## a-In–Ga–Zn–O with cation ratio In:Ga:Zn = 1:1:4, Zn atom (bonded to 4 O; 3.80 Å from the defect) at an O vacancy holding one H (charge +1; as H on metal; the missing O was bonded to 1 In, 1 Ga and 2 Zn; nearest metals Ga at 1.8 Å, Zn at 2.0 Å, In at 2.5 Å, Zn at 2.6 Å and Ga at 3.2 Å)
r2SCAN results
remark: such values missed their lab check; a learned potential made the glass; the sign means little, as η is near 1
quadrupole coupling C_Q of ⁶⁷Zn: 15.0 MHz
field-gradient asymmetry η: 0.93

## AlV₂C (space group P6₃/mmc), interstitial rhenium (Reᵢ)
optB86b-vdW on r²SCAN geometries results
remark: not checked against measurements
solution energy (against bulk Re): 3.97 eV

## (100)-oriented HfF₄ surface, reaction Hf(OH)2* + 2 F* → Hf vacancy + HfF2(OH)2(g) at a top Hf atom (originally bonded to 6 F), cell area 1.52 nm²
ωB97M-V//r²SCAN+rVV10 results
remark: not checked against measurements
desorption energy of the etch product: 4.21 eV

## a-InGaZnO (In:Ga:Zn = 4:2:3) with one O atom replaced by Cl
r2SCAN results
remark: a learned potential made the glass; not checked against measurements
standard deviation over sites of the reaction energy of filling the O vacancy (from ½Cl2, charge 0 when empty and +1 when filled, Fermi level at the conduction band minimum): 0.23 eV
standard deviation over sites of the reaction energy of filling the O vacancy (from ½Cl2, charge +2 when empty and +1 when filled, Fermi level at the conduction band minimum): 0.49 eV